Simulation summary

r2SCAN with HSE06 band edges run on Cu6SnWSe8 [F-43m], interstitial Se, in the growth that favours it most (remark: further charges may be stable) finished: formation energy with Fermi level at valence band top (charge 0) = 2.11 eV, formation energy with Fermi level at valence band top (charge -1) = 3.65 eV
r2SCAN with HSE06 band edges run on Tb2S3 [Pnma], Ho substitutional on Tb, site 4c at 0.01 0.25 0.19, in the growth that favours it most finished: formation energy with Fermi level at valence band top (charge +2) = 0.60 eV, formation energy with Fermi level at valence band top (charge 0) = 0.04 eV